First-principles data

PbPtF6 in R-3m by DFT (r2SCAN) => volume 13.6 A^3/atom
Nb3SnC in Cmcm by PET-OMat-S (machine-learned potential) => incompressibility 159 GPa
BaCa2Sn in Cmcm, +1.6% biaxial strain parallel to (001) by DFT (r2SCAN) => electronic density of states near the Fermi level (within about 0.2 eV) 0.317 states/eV per atom, strain energy 2.048 meV per atom, ⟨σ∥⟩ (tension positive) 0.506 GPa
PtPdSi2 in Pmc2_1 by DFT (r2SCAN) => unit-cell parameter a 3.543 Å, b-axis length 6.047 Å, cell parameter along the c axis 5.584 Å, ρ_calc 9.930 g/cm^3, mean nearest-neighbour distance 2.428 Å
ZrMoN2 in R-3m by DFT (r2SCAN) => ρ_calc 8.081 g/cm^3, mean nearest-neighbour distance 2.228 Å, unit-cell parameter a 3.198 Å, cell parameter along the c axis 14.98 Å, ⟨d⟩ from the Zr site to its 6 NNs 2.228 Å
CaGe4O9 in C2 by MACE-MPA-0 (machine-learned potential) => E_f -2.05 eV per atom
ZrTaGeSn in P3m1 by DFT (PBEsol) => electronic density of states near the Fermi level (within about 0.4 eV) 0.518 states/eV per atom
Ni2CuAl4 in R3m by EAM (force field) (remark: doubtful: it relaxed to a cell whose proportions differ from the given one's by over 8%) => lowest q = 0 optical phonon frequency ν_opt (minus sign if imaginary) 47.78 cm^-1
LiICl2 in P6_3/mmc by DFT (PBEsol) => E_f -1.07 eV per atom
MnBeSeTe in P3m1 by hybrid DFT (HSE06) => volume 24.2 A^3/atom
BaCdNH in P6_3mc by HLE17 => absorption edge at α = 10 μm⁻¹ 2.787 eV, spectral reflectance at 589 nm 21.50 %, refractive index at 589 nm 2.712, optical extinction coefficient at a wavelength of 589 nm 0.199, refractive index at 193 nm 1.666, optical extinction coefficient at a wavelength of 193 nm 1.117
GdPtPO in P4/nmm by hybrid DFT (HSE06) => electronic density of states near the Fermi level (within about 0.2 eV) 0.248 states/eV per atom, spin polarisation near the Fermi level -3.11 %, largest single-site spin moment (m_max) 6.850 μ_B